Calculated properties

crystal & space group & case & method & ionization potential [eV] \\
\hline
PbO & Pnma & two-dimensional crystal, 4L & rev-vdW-DF2 & 4.75 \\
Mg$_{2}$Cd$_{2}$STe$_{3}$(010) surface & Cm & slab thickness = 8.9 Å & r2SCAN+D4 & 5.93 \\
SrCaZnAs$_{2}$(010) surface & Cmc2$_{1}$ & slab thickness = 8.2 Å & DFT-r2SCAN & 2.59 \\
Ga$_{4}$AlN$_{2}$P$_{3}$(11-20) surface & R3m & slab thickness = 5.4 Å & optB88-vdW & 5.51 \\
Zr$_{2}$N$_{2}$O(101) surface & I4/mmm & slab thickness = 11.3 Å & GAM & 4.88 \\
Ga$_{4}$Al$_{2}$AsSb$_{5}$(100) surface & C2 & slab thickness = 19.2 Å & DFT-r2SCAN & 4.86 \\
ThS$_{2}$(111) surface & Fm-3m & slab thickness = 11.4 Å & DFT-PBEsol & 6.16 \\
Ag$_{2}$HgSiSe$_{3}$Te(010) surface & Cm & slab thickness = 8.3 Å & HISS+SOC & 6.48 \\
Ga5N2P3 & Imm2 & (100) surface, 7.1 Å film & DFT-r2SCAN & 5.66 \\
stannite-type Cu$_{2}$HgSiTe$_{4}$(100) surface & - & slab thickness = 15.2 Å & HSE12 & 5.10 \\
Ge$_{3}$Si(110) surface & P2$_{1}$/m & H-terminated 10.1 Å slab & HLE17 & 6.02 \\
KIrSe$_{2}$(11-20) surface & R-3m & slab thickness = 9.7 Å & DFT-PBEsol & 3.57 \\